First-principles data

[r2SCAN+U+rVV10] MnMoCl6 in P1: ΔH_f = -1.28 eV/atom
[r2SCAN+rVV10] NbMoS2Br2 in Imm2, no spin: ΔH_f = -1.07 eV/atom
[DFT-r2SCAN] Ag6Al2Si2O9 in P-1: ΔH_f = -1.84 eV/atom
[r2SCAN+rVV10] MgSO3·5H2O in P1: ΔH_f = -1.31 eV/atom
[DFT-r2SCAN] CsPbO(CO3) in Cm: ΔH_f = -1.51 eV/atom
[DFT-r2SCAN] La2Mn2Si2N in C2/m: ΔH_f = -0.85 eV/atom
[r2SCAN+rVV10] LuHO in F-43m: ΔH_f = -2.52 eV/atom
[DFT-r2SCAN] NdMnPdGe2 in I-4m2: ΔH_f = -0.78 eV/atom
[DFT-HSE06] VReCl6 in P312: ΔH_f = -1.22 eV/atom
[r2SCAN+U+rVV10] Ti2SeBr4 in Imm2: ΔH_f = -1.25 eV/atom
[DFT-HSE06] CsBF4 in P63mc: ΔH_f = -3.14 eV/atom [experimental value: CsBF4 (Pnma): formation enthalpy -1887.8 kJ/mol (298 K)]
[DFT-r2SCAN] Pd2BeSi in P21, spin-paired calculation: ΔH_f = -0.54 eV/atom
[r2SCAN+rVV10] Ti2ClF5 in Amm2: ΔH_f = -3.33 eV/atom
[DFT-PBE] Lu7Ni2Te2 in Imm2: ΔH_f = -0.64 eV/atom
[DFT-r2SCAN] V2(BO3)(CO3) in R32: ΔH_f = -2.24 eV/atom
[DFT-PBE] La3Mn2Ta2O12 in P1: ΔH_f = -2.80 eV/atom
[DFT-PBE] Li5OI3 in P4/mmm: ΔH_f = -1.40 eV/atom
[DFT-PBE] GdTa2B6 in P6/mmm: ΔH_f = -0.70 eV/atom
[DFT-r2SCAN] CsNdRu4As4 in P4/mmm: ΔH_f = -0.67 eV/atom
[DFT-r2SCAN] Cs2Te in Pnma: ΔH_f = -1.24 eV/atom [experimental value: formation enthalpy -361.42 kJ/mol (solution calorimetry)]
[DFT-r2SCAN] Cs2AgSbF11 in P1: ΔH_f = -2.25 eV/atom
[r2SCAN+D4] SbBrCl8 in C2: ΔH_f = -0.54 eV/atom
[r2SCAN+rVV10] TlAgCdSe2 in Pnma: ΔH_f = -0.44 eV/atom
[r2SCAN+rVV10] NdSnSb2 in Cmcm, spin-paired calculation: ΔH_f = -0.66 eV/atom
[DFT-PBE] MgTi2H7 in R-3m: ΔH_f = -0.28 eV/atom
[r2SCAN+U] Mn2TiReO6 in R3: ΔH_f = -2.28 eV/atom
[DFT-r2SCAN] Cs2CaSi4 in Cmcm: ΔH_f = -0.14 eV/atom
[r2SCAN+rVV10] Hf3TeSe2S3 in Cc: ΔH_f = -1.57 eV/atom
[r2SCAN+rVV10] PtSeS in Pc: ΔH_f = -0.34 eV/atom
[DFT-r2SCAN] corundum-type Mg4Ta2O9 in P-3c1: ΔH_f = -3.10 eV/atom
[r2SCAN+rVV10] CsPO3 in Pbcm: ΔH_f = -2.47 eV/atom [experimental value: CsPO3 (phase not stated): formation enthalpy -296.7 kcal/mol, or -2.573 eV/atom (298 K)]
[DFT-r2SCAN] U8P3S4 in R-3m: ΔH_f = -1.38 eV/atom